{"compound": "Zr5AgSb3", "space_group": "P63/mcm", "method": "r2SCAN", "reflectance (450 nm) [%]": 43, "reflectance (550 nm) [%]": 50, "reflectance (633 nm) [%]": 52, "reflectance (650 nm) [%]": 52}
{"compound": "Au4Zn2In", "space_group": "R-3m", "method": "r2SCAN", "volume [Å³/atom]": 18}
{"compound": "AlRhF6", "space_group": "R-3", "method": "r²SCAN shifted to the HSE06 gap", "refractive index at long wavelengths": 1.61, "electronic permittivity": 2.59, "refractive index at 589 nm": 1.63, "birefringence at long wavelengths": 0.013, "birefringence at 589 nm": 0.016, "Abbe number": 44}
{"compound": "La3Al4Ge6", "space_group": "P-3m1", "method": "r2SCAN", "resistivity times mean free path along worst axis [×10⁻¹⁶ Ω m²]": 267}
{"compound": "Na2YGaCl6", "space_group": "R3", "method": "r²SCAN+rVV10", "energy above hull [meV/atom]": 65, "cohesive energy [eV/atom]": 3.83, "density [g/cm³]": 2.60}
{"compound": "Mn2FeV3(PO4)6", "space_group": "P1", "method": "r²SCAN+U shifted to the HSE06 gap", "refractive index at long wavelengths": 1.89, "electronic permittivity": 3.56, "refractive index at 589 nm": 1.73, "birefringence at long wavelengths": 0.033, "birefringence at 589 nm": 0.393, "onset of direct absorption at 1 per μm [eV]": 1.83}
{"compound": "Li4ZnRuO6", "space_group": "C2", "method": "HSE06", "computed least direct gap [eV]": 0.34}
{"compound": "LiUBrF4", "space_group": "C2/m", "method": "r²SCAN+U shifted to the HSE06 gap", "refractive index at long wavelengths": 1.65, "electronic permittivity": 2.73, "refractive index at 589 nm": 1.68, "birefringence at long wavelengths": 0.148, "birefringence at 589 nm": 0.168, "Abbe number": 31}
{"compound": "KAgO", "space_group": "I4/mmm", "method": "r2SCAN", "energy above hull [meV/atom]": 0.0, "cohesive energy [eV/atom]": 3.07, "density [g/cm³]": 4.11, "measured": "KAgO (tetragonal, I-4): density = 4.04 g/cm³ (X-ray density)"}
{"compound": "SrYAl", "space_group": "Cmcm", "method": "r2SCAN", "absorption of a small sphere in water (400 to 700 nm) [μm²/μm³]": 31, "absorption of a small sphere in water (700 to 1350 nm) [μm²/μm³]": 7.9}
{"compound": "ScTa2Ru3", "space_group": "P4/mmm", "method": "r2SCAN", "elastic constant (C11) [GPa]": 358, "elastic constant (C12) [GPa]": 163, "elastic constant (C13) [GPa]": 148, "elastic constant (C33) [GPa]": 342, "elastic constant (C44) [GPa]": 88.8, "elastic constant (C66) [GPa]": 90.3}
{"compound": "C9H11ClCu2O10", "space_group": "Cmcm", "method": "r²SCAN+rVV10", "computed band gap [eV]": 1.7}